Task: estimate the r2SCAN-D4//ωB97X-D3(BJ) result for gaseous NbO2 (name: niobium dioxide).
Answer: adiabatic EA 1.66 eV

Q: What does RPBE//rev-vdW-DF2 give for the dissociation of adsorbed Ta(CH3)(NH)Cl to adsorbed Ta(CH3)Cl and NH on N-terminated ε-TaN(10-11) (remark: the saddle has no imaginary mode on a rigid slab)?
A: The transition-state energy relative to the adsorbed reactant is 0.98 eV.

Q: What does PBEsol with a finer k-mesh on r2SCAN+rVV10 geometries give for the short-circuited Cu/PbZr0.5Ti0.5O3/Cu heterostructure (tetragonal P4mm film, all layers (001)-oriented) (16 cation planes thick, ending in (Zr,Ti)O2 below and PbO above, ordered alloy, fcc Cu strained to fit the film, single domain, at the bottom electrode) (remark: the same calculation in r2SCAN+rVV10 missed its lab check; an interface reacted; a band edge may be pinned at the Fermi level; includes any change in the interface's bonding)?
A: The change in the interfacial barrier EC − EF on ferroelectric switching (P away from minus toward the electrode) is 1.01 eV.

Q: What does PBEsol on HSE06 geometries give for the scandium–titanium complex (ScHf–TiHf) in HfO2 in Pca21 (charge 0, spin 1/2, about C1 symmetry, nucleus: Ti with 7 O at 1.98 to 2.28 Å, part of the defect, 2.03 Å from the atom with the most spin) (remark: not checked against measurements; a lower, rearranged state exists; the electron may be partly the host's own)?
A: The ⁴⁷Ti QCC is 23.8 MHz.

Q: What does r2SCAN on HSE06 geometries give for the lithium–sulfur complex (LiAl–SN) in wurtzite AlN in P63mc (charge 0, spin 1/2, about Cs symmetry, nucleus: Li with 3 N at 1.88 to 2.21 Å and 1 S at 2.17 Å, part of the defect, 2.21 Å from the atom with the most spin)?
A: The isotropic HFCC of ⁷Li is -6.47 MHz, the anisotropic ⁷Li hyperfine constant b (A∥ = a + 2b) is 3.16 MHz, the ⁷Li quadrupolar coupling constant CQ is 0.42 MHz and the Voronoi atomic spin population ρ is 0.026 electrons.

Q: What does RPBE//r2SCAN+rVV10 give for the removal of one surface atom as SiCl4(g) on 4H-SiC(000-1) (top C atoms each bonded to one H) after replacing 12.2 H/nm² with Cl (surface area of 0.98 nm² per cell) (remark: not checked against measurements; a rebuilt layer, which a real surface needn't reach; an upper bound; its electronic state is in doubt; on the hexagonally stacked one of this polytype's two terraces)?
A: The E_rem, lowest value among the sites found, any ligands sourced from the surface is 2.52 eV.

Q: What does PBE0-D3(BJ) on r2SCAN+rVV10 geometries give for the reaction La-O + HCl → La-Cl + H-O of one molecule with one La-O bond in La2Si2O7 in the amorphous state (at one 2.16 Å bond selected for low product energy, attacked La coordinated by 6 O, leaving O by 3 La, La–O–La angles of 127° and 138° to the breaking bond) (remark: a learned potential made the glass)?
A: The calculated electronic gap of the cell at k = 0 before the gas molecule enters is 6.68 eV.

Task: estimate the B3LYP-D4/C-PCM result for the second transition state in the aqueous cleavage of the Si-N bond of Si(OH)2F-NHSiH3 (a cluster model of silicon nitride) by HF with HCl (3 further explicit waters, etchant at 1 mol/L, its parts already together, associative path; at this point: Si-N breaks).
Answer: silicon–nitrogen separation along the bond to the leaving group 2.846 Å and magnitude of the unstable-mode frequency 70 1/cm